1. TiNbSi4 (C2/m), (001) surface, 7.2 Å film: MACE-MPA-0 (machine-learned potential) surface energy per unit area 1.89 J m-2
2. AuZr₃ (#123), (110) face, 9.0 Å film: r2SCAN surface energy per unit area 1.69 J m-2
3. Pt₄B (#166), (0001) face, 21.0 Å film: vdW-DF3-opt2 (remark: doubtful: it includes the strain energy of another functional's geometry) surface energy per unit area 1.58 J m-2
4. RuMnTa₂ (#123), (110) face, 4.3 Å film: PBEsol surface energy per unit area 2.66 J m-2